Computed values

compound & case & theory & remark & result \\
\hline
neutral Ge atom interacting with a neutral Ir atom in vacuum & most stable electronic state found within the spin-unrestricted approach & scalar-relativistic r2SCAN & - & expectation value of the total spin-squared operator S² at r = 0.35 Å 3.75; expectation value of the total spin-squared operator S² at r = 0.4 Å 3.75; expectation value of the total spin-squared operator S² at r = 0.45 Å 3.75; expectation value of the total spin-squared operator S² at r = 0.5 Å 0.76; expectation value of the total spin-squared operator S² at r = 0.6 Å 0.76; expectation value of the total spin-squared operator S² at r = 0.7 Å 0.76 \\
indium zinc oxide (amorphous, 1 In per 3 Zn) & O atom (neighbours Zn at 2.02 Å (which has 4 O), Zn at 2.04 Å (4 O), Zn at 2.05 Å (4 O), In at 2.20 Å (5 O); 2.07 Å from the defect) at an O vacancy (charge +2; the missing O was bonded to 1 In and 3 Zn; nearest metals Zn at 1.9 Å, In at 2.6 Å, Zn at 2.7 Å, Zn at 2.7 Å and Zn at 3.1 Å) & r2SCAN & not checked against measurements; a learned potential made the glass; without the cell's charged background, about 0.2 eV higher per unit of positive charge; with the core hole its sign may differ & initial-state contribution to the O 1s binding energy shift from the average over O atoms in the defect-free film 0.76 eV; initial-state contribution to the O 1s binding energy shift, referenced to the same atom with no defect present 1.26 eV \\